Calculated properties

DFT-PBEsol gives TaRhGa (P-62m) a ρ(300 K) with SOC for 8 nm × 8 nm wire of 51.6 μΩ·cm. r²SCAN's bands fitted to HSE06's (with spin-orbit coupling) predicts that tetragonal HgMg<sub>3</sub>Te<sub>4</sub> (I-42m, No. 121) (temperature: 600, bands: hse06, carriers: holes, doping: 19) has a band gap used in the calculation (HSE06 with spin-orbit coupling) of 2.03 eV.